Compound	Space group	System	Theory	Remark	Result
Ti<sub>5</sub>C<sub>3</sub>P<sub>2</sub>	R-3m	neutral missing Ti atom (site 3 of 3), 40-atom cell, from the pure elements	hybrid DFT (HSE06)	doubtful: it includes the strain energy of another functional's geometry	defect formation energy 6.55 eV
Nb3W4Mo4	C2/m	-	hybrid DFT (HSE06)	doubtful: it includes the strain energy of another functional's geometry	energy of formation -0.07 eV per atom
La4Au3Ag	Pm	Cd substituting for Ag, 1 in 4	MACE-MPA-0 (machine-learned potential)	-	substitution energy 0.15 eV
GaNiRhMn (110)	F-43m	4.2 Å film	PBEsol+DMFT	-	largest lasting moment of a d shell in the paramagnet 4.030 μB; largest instantaneous moment of a d shell 4.111 μB
gadolinium niobate	C2/c	substitutional F on the O site (3-fold site), 1 in 16	r²SCAN50	-	calculated gap between filled and empty levels 4.478 eV; net spin moment of the cell 27 μB; largest spin moment on one atom 6.976 μB
ZrScSi	P4/nmm	neutral interstitial O, 24-atom cell, from the pure elements	hybrid DFT (HSE06)	doubtful: it includes the strain energy of another functional's geometry	defect formation energy -4.70 eV
BaZn2Sb2	P4/nmm	(100) surface, 12.6 Å film	hybrid DFT (HSE06)	doubtful: it includes the strain energy of another functional's geometry	surface energy 0.37 J/m²
PtPd3Al3Ge	R3	In substituting for Pd, 1 in 12	DFT-PBEsol	-	density of states within about 0.4 eV of the Fermi level 0.311 states/eV per atom
Pd<sub>2</sub>ZrLaSb<sub>2</sub>	-	thin (11-20)-oriented layer, about 9 Å thick (on the ordered crystal's own axes)	hybrid DFT (HSE06)	-	density of states within about 0.2 eV of the Fermi level 0.499 states/eV per atom
Rh<sub>3</sub>Y<sub>7</sub>	P6<sub>3</sub>mc	neutral interstitial O, 40-atom cell, Y-rich	r²SCAN+D3(BJ)-ATM	-	defect formation energy -5.73 eV
cubic AlPt<sub>3</sub>	-	-	WC	-	density of states within about 0.4 eV of the Fermi level 0.598 states/eV per atom
MgSrBa<sub>2</sub>O	P4/mmm	-	hybrid DFT (HSE06)	-	density of states within about 0.4 eV of the Fermi level 0.658 states/eV per atom
TiSi2-type Al<sub>2</sub>Ru	-	substitutional Mn on the Ru site, 1 in 16	DFT (r2SCAN)	-	substitution energy 2.32 eV
Mg2Hg4Se3Te3	P1	Cd substituting for Hg (site 3 of 4), 1 in 12	DFT (LDA)	doubtful: it includes the strain energy of another functional's geometry	substitution energy -0.40 eV
In<sub>3</sub>N<sub>2</sub>P	P3m1	-	HSE12s	-	density of states within about 0.4 eV of the Fermi level 0.052 states/eV per atom
Pt<sub>2</sub>MnO<sub>6</sub>	P-31m	-	B3PW91	-	calculated band gap 2.71 eV